Calculations on Cd<sub>2</sub>Ba<sub>5</sub>Sb<sub>5</sub>F (space group Cmcm) with r²SCAN+rVV10 yield a number of electrons in occupied 5p states per Sb atom of 4.5, an occupied Sb 5p band center relative to the Fermi level of -1.73 eV, a number of electrons in occupied 2p states per F atom of 5.7 and an occupied F 2p band center relative to the Fermi level of -6.03 eV.
Calculations on SnGa<sub>2</sub>Pt<sub>9</sub> (space group P4/mmm) with r²SCAN yield a number of electrons in occupied 5d states per Pt atom of 9.0, an occupied Pt 5d band center relative to the Fermi level of -3.42 eV, a number of electrons in occupied 4s states per Ga atom of 1.3, an occupied Ga 4s band center relative to the Fermi level of -6.70 eV, a number of electrons in occupied 4p states per Ga atom of 2.1 and an occupied Ga 4p band center relative to the Fermi level of -4.96 eV.